Simulation summary

We ran mBJ on substitutional Ge on the Al site (site 2 of 4) in ordered AlTe0.5Se0.5 (No. 156) (substituted fraction x = 1/16) (remark: doubtful: the moment doesn't fit the electron count, so bands are partly filled on this k-mesh) and found that its net spin magnetic moment per cell is 0.556 μ_B and its maximum atom-resolved spin moment is 0.130 μ_B.
We ran HISS on Au1 Br4 Fr5 (No. 139) and found that its calculated smallest direct gap is 2.999 eV and its reciprocal of the direction-averaged inverse hole effective mass is 0.724 mₑ.
We ran DFT-PBEsol on a (100) film of Zr3Ta2C5 (about 14 Å thick ({211} on the underlying cubic axes), with Mo for the outermost Ta) and found that its near-Fermi-level density of states (DOS, window half-width ≈ 0.2 eV) is 0.351 states/eV per atom.
We ran DFT-HSE06 on a neutral Ti vacancy in Ti2 W1 (No. 164) (27-atom cell, Ti-rich growth conditions) (remark: doubtful: it includes the strain energy of another functional's geometry) and found that its defect formation enthalpy ΔHf is 2.91 eV.
We ran DFT-r2SCAN on N10 Ta1 V5 (No. 8) and found that its volume per atom is 11.0 A^3/atom.
When the (100) surface of CaAg2GeS4 (I222) (16.9 Å film) is calculated with rev-vdW-DF2, the calculated bandgap energy is 0.44 eV.
When a neutral Li interstitial in SnSi4Ge5 (R3m) (30-atom cell) is calculated with optB88-vdW (remark: doubtful), the near-Fermi-level density of states (DOS, window half-width ≈ 0.4 eV) is 0.199 states/eV per atom.
We ran DFT-r2SCAN on substitutional Mn on the Sc site in Al2 Sc1 Si2 (No. 164) (doped with 11.1% manganese) and found that its near-Fermi-level density of states (DOS, window half-width ≈ 0.4 eV) is 0.292 states/eV per atom, its spin polarization near the Fermi level is -2.95 %, its net spin magnetic moment per cell is 4.555 μ_B and its maximum atom-resolved spin moment is 4.051 μ_B.
We ran DFT-PBEsol on a (100) slab of Ru1 Ta5 (No. 12) (thickness t = 9.7 Å) and found that its near-Fermi-level density of states (DOS, window half-width ≈ 0.2 eV) is 1.053 states/eV per atom.
When substitutional Sn on the Bi site (next to 3 Se and 3 Te) in Bi1 Sb1 Se1 Te2 (No. 8) (substituted fraction x = 1/6) is calculated with rev-vdW-DF2 (remark: doubtful: the moment doesn't fit the electron count, so bands are partly filled on this k-mesh), the calculated widest band gap in the vicinity of the Fermi level is 0.203 eV and the calculated occupied-unoccupied gap is 0.000 eV.
We ran r2SCAN+rVV10 on substitutional Pd on the Ir site in Ga1 Ir3 La2 (No. 166) (substituted fraction x = 1/12) and found that its near-Fermi-level density of states (DOS, window half-width ≈ 0.4 eV) is 0.506 states/eV per atom.
We ran DFT-r2SCAN on Au1 Ni1 Ta1 Ti1 (No. 99) and found that its formation energy per atom is -0.34 eV/atom.
We ran LDA (VWN) on ordered PbS0.2Se0.8 (No. 87) and found that its calculated smallest direct gap is 0.277 eV.
When a (110) slab of dicobalt carbide (No. 58) (thickness t = 6.1 Å) is calculated with PBEsol+DMFT, the highest long-lived on-site d-electron moment in the paramagnetic (PM) phase is 0.853 μ_B, the largest instantaneous d-shell moment m_inst is 1.553 μ_B and the effective mass enhancement is 2.013.
When a (10-10) slab of Cu3 La2 Si1 (No. 194) (thickness t = 4.8 Å) is calculated with DFT-HSE06, the calculated bandgap energy is 0.00 eV.
We ran DFT-r2SCAN on a neutral Ga-on-Sb antisite defect in Ga3 Sb3 Sc10 (No. 189) (pure-element reservoirs, 32-atom supercell) and found that its defect formation enthalpy ΔHf is 0.91 eV.